crystal & symmetry & system & theory & remark & result \\
\hline
BaMg$_{6}$Zn$_{4}$ & P$\bar{6}$m2, hexagonal & In$_{Zn}$ (8-fold site), 1 out of 12 & HISS & - & N(E) within ~0.4 eV of E$_{F}$ 0.327 states/eV per atom \\
ZrTi$_{4}$Pt$_{3}$Si$_{8}$ & Pm, monoclinic & Pd$_{Pt}$ (site 2 of 3), 1 out of 6 & HSE06 & - & substitutional energy 0.09 eV \\
Fe$_{5}$Ni & - & slab model of the (010) surface, ~15 Å thick ({110} of the parent cubic lattice), outermost Fe replaced by Mn & PBEsol & doubtful & net spin moment 0.58 μ_B/atom \\
TaRuCo2 & I4/mmm & - & r²SCAN & - & cell volume per atom 12.7 Å³/atom \\
RbTiSe$_{2}$ & - & slab model of the (001) surface, ~8 Å thick, indexed on the ordered crystal's axes, outermost Se replaced by Te & HISS & - & EA 3.85 eV \\
ZrAgAl(010) & Cmcm, orthorhombic & 8.0-Å-thick slab & r²SCAN & - & surface formation energy 1.49 J m-2 \\
AgBO2 & C2/c & (001) surface, 9.5 Å film & MACE-MPA-0 (machine-learned potential) & - & surface formation energy 0.49 J m-2 \\
Ti$_{5}$Fe$_{4}$Rh(110) & P4/mmm, tetragonal & 8.3-Å-thick slab & r²SCAN & doubtful & work function 4.46 eV \\